First-principles data

tetragonal Ni$_{3}$Fe(110) surface in P4/mmm, tetragonal, film 5.2 angstroms in thickness; BEEF-vdW; magnetic moment per atom: 1.2 Bohr magnetons per atom